| formula | symmetry | case | theory | remark | effective activation energy at 300 °C of diffusion by the Si antisite-vacancy pair, formation plus migration (in the basal plane) [eV] | effective activation energy at 300 °C of diffusion by the divacancy, formation plus migration (in the basal plane) [eV] | effective activation energy at 300 °C of diffusion by the W interstitial, formation plus migration (in the basal plane) [eV] |
|---|---|---|---|---|---|---|---|
| WSi2 | I4/mmm | 0.2 at.% excess Si | PBEsol + dilute-defect thermodynamics | the same calculation in r2SCAN missed its lab check on diffusion in compounds; a lower path may exist; may not be converged with the cell's size | 5.12 | 6.64 | 12.96 |